Simulation summary

| compound | symmetry | system | method | remark | result |
|---|---|---|---|---|---|
| Pd9GaSn2 | #107 | neutral vacant palladium site (site 4 of 6), 24-atom supercell | DFT-PBEsol | - | DOS near EF (about ±0.4 eV) 0.410 states/eV per atom |
| TiVSi4 | #12 | (0 0 1) surface plane, film 21.2 angstroms in thickness | DFT-PBEsol | - | DOS near EF (about ±0.2 eV) 0.427 states/eV per atom |
| V6Mo2Mn | C2/m | - | DFT-r2SCAN | - | calculated E_gap 0.00 eV |
| CsHg2TlTe2Se2 | #5 | - | PBEsol+D3(BJ) | - | strong-absorption onset (α = 10 μm⁻¹) 1.592 eV; reflectivity at 589 nm 38.48 %; refractive index n (λ = 589 nm) 3.720; imaginary refractive index (589 nm) 1.382; refractive index n (λ = 193 nm) 1.475; imaginary refractive index (193 nm) 1.722 |
| Cd2Sn2BiSb3 | #5 | - | DFT-HSE06 | - | calculated E_gap 0.00 eV |
| Sc3Pt7Si4 | #2 | - | DFT-r2SCAN | - | DOS near EF (about ±0.4 eV) 0.416 states/eV per atom |
| ordered Hg0.5Zn0.5Se0.25Te0.75 | #156 | - | DFT-r2SCAN | - | lattice parameter along the a axis 4.402 Å; cell parameter along the c axis 14.55 Å; density ρ 6.757 g/cm^3; mean nearest-neighbour distance 2.662 Å; minimum distance between any two atoms 2.647 Å |
| Al8As3Sb5 | Pm | neutral Al vacancy (site 4 of 6), 64-atom cell | DD-RSH-CAM | - | calculated largest eigenvalue gap in the neighborhood of the Fermi level 0.752 eV; cell spin magnetic moment 1 μ_B; maximum local spin moment 0.211 μ_B |
| Sc2SbTe | #123 | phosphorus on the tellurium site, substitution level 1/8 | DFT-r2SCAN | - | DOS near EF (about ±0.4 eV) 0.443 states/eV per atom |
| Mg3Zn3S5Se | Cm | - | DFT-HSE06 | - | electron band mass 0.22 m0 |
| Ba3RuFe2O9 | #164 | - | DFT-r2SCAN | - | lattice parameter along the a axis 5.640 Å; cell parameter along the c axis 6.921 Å; density ρ 6.696 g/cm^3; mean nearest-neighbour distance 2.142 Å; avg. distance from Ba to its 12 NNs 2.822 Å |
| CoNi5Cu4 | #123 | (1 1 0) surface plane, film 5.2 angstroms in thickness | DFT-PBEsol | - | work function φ 4.98 eV |
| Ti2ZnN | P63/mmc | Co substituting for Zn, 1 in 8 | DFT-r2SCAN | - | DOS near EF (about ±0.4 eV) 0.543 states/eV per atom; spin polarization near the Fermi level -2.27 %; cell spin magnetic moment 1.162 μ_B; maximum local spin moment 1.913 μ_B |
| Ni2GaGeO6 | #146 | iron on the gallium site, substitution level 1/4 | DFT-r2SCAN | - | DOS near EF (about ±0.4 eV) 0.218 states/eV per atom; spin polarization near the Fermi level 99.53 %; cell spin magnetic moment 17 μ_B; maximum local spin moment 3.988 μ_B |
| ZrGe2O6 | #15 | bismuth on the zirconium site, substitution level 1/4 | DFT-r2SCAN | - | cell spin magnetic moment 1 μ_B; maximum local spin moment 0.183 μ_B |
| Y6C2N | #12 | - | sX-LDA | - | calculated E_gap 0.00 eV |
| RuCo2PtAl4 | #166 | - | DFT-HSE06 | doubtful: it includes the strain energy of another functional's geometry | ΔHf -0.76 eV atom⁻¹ |
| CsSnSb | #186 | tellurium on the antimony site, substitution level 1/8 | PBEsol+D3(BJ) | doubtful: it includes the strain energy of another functional's geometry | energy of substitution -0.01 eV |
| Zn2SeMoO7 | #4 | arsenic on the oxygen site (site 6 of 7), substitution level 1/28 | DFT-HSE06 | - | lattice parameter along the a axis 5.194 Å; b 8.922 Å; cell parameter along the c axis 7.532 Å; average distance from the dopant site to its nearest neighbor 2.418 Å; per-atom volume change ΔV/V0 9.714 % |
| Zr2N2O | Immm | V substituting for Zr, under +3% of biaxial strain in the (100) plane (on the ordered crystal's own axes), 10% V | DFT-PBEsol | - | cell spin magnetic moment 1 μ_B; maximum local spin moment 0.852 μ_B |
| CaYAgS3 | P21/m | - | DFT-HSE06 | - | ΔHf -1.73 eV atom⁻¹ |
| Mg4AgIn5 | - | slab cut parallel to the (110) plane, approx. thickness 9 Å, Sn instead of the outermost In | DFT-HSE06 | - | work function φ 3.97 eV |
| CsKSeF6 | P312 | neutral K interstitial, 27-atom cell | PBEsol+D3 | - | cell spin magnetic moment 1 μ_B; maximum local spin moment 0.180 μ_B |
| In2Ga5P6As | #1 | lead on the indium site (next to 2 As and 2 P), substitution level 1/4 | DFT-r2SCAN | - | lattice parameter along the a axis 3.963 Å; b 8.966 Å; cell parameter along the c axis 9.791 Å; average distance from the impurity site to the 4 nearest atoms 2.702 Å; per-atom volume change ΔV/V0 1.581 % |